{"compound": "tetragonal Si4C3Ge", "space_group": "I-42m, #121", "system": "pressurized to 5 GPa", "method": "r2SCAN0", "calculated band gap Eg [eV]": 1.56}
{"compound": "Na2SICl3Br2", "space_group": "Fmm2", "method": "hybrid DFT (HSE06)", "calculated band gap Eg [eV]": 2.05}